Simulation summary

- Pd2CoCl6 in P-31m, no. 162: r²SCAN+U largest atomic moment 2.68 μB, magnetisation 0.00 T, lead of parallel spins over the best other order -3 meV per magnetic atom